Computed values

Calculations on cubic intermetallic ReZn (Pm-3m, #221) (cell parameters taken from MnZn) with GGA-PBEsol yield a density of electronic states g(E) within roughly 0.2 eV on either side of the Fermi level of 0.705 states/eV per atom, an average electron speed at the Fermi level of 6.420 10⁵ m/s, a C11 of 365.4 GPa, a C12 of 325.4 GPa and a C44 of 242.4 GPa. Calculations on orthorhombic potassium lanthanum hafnium oxide KLaHf2O6 (Pmm2, #25) with GGA-PBE yield a ΔH_f of -3.31 eV atom⁻¹. With LDA, we obtain for rhombohedral ordered Mg0.4Zn0.6O (R3m, #160) (remark: doubtful: it includes the strain energy of another functional's geometry) a ΔH_f of -2.06 eV atom⁻¹. Calculations on tetragonal lithium tantalum niobium oxide Li2TaNbO6 (I4mm, #107) with PET-OMat-S+D3(BJ) (machine-learned potential) yield an atomic volume of 12.7 Å³/atom.